DFT results

With PET-OMat-S (machine-learned potential), we obtain for Te substituting for As (site 2 of 2) in In4As3Sb in P-4m2 (1 in 12) a substitution energy E_sub of -0.24 eV.
With r2SCAN+rVV10, we obtain for Pb substituting for Bi (site 2 of 2) in SrBiO3 in C2/c (1 in 8) a substitution energy E_sub of 0.55 eV.
Calculations on In_Cd (site 1 of 3) in Mg3Cd3Se2Te4 in P3m1, #156 (1 of 9 replaced) with r2SCAN yield a substitution energy E_sub of 1.15 eV.
Calculations on Sc_Ca (4-fold site) in Ca4PdN2 in Cmcm, #63 (1 of 16 replaced) with SevenNet-l3i5 (machine-learned potential) yield a substitution energy E_sub of -0.80 eV.